DFT results

OFR2 run on In4SbTe3 in I4/mmm, Br(Te) (site 2 of 2), site fraction 1/12 finished: density of states within about 0.4 eV of the Fermi energy = 0.366 states/eV per atom
r²SCAN+rVV10 run on BiAsSe3 in R3m, freestanding sheet, 1-layer finished: electron affinity = 4.94 eV